Simulation summary

* Sr2ZnO2I2 (space group C2/m, monoclinic): DFT-HSE06 calculated minimum direct band gap 4.548 eV
* Ag2HgSnTe4 (silver mercury tin telluride) (space group I-42m, tetragonal): DFT-PBEsol formation energy from the elements -0.1 eV/atom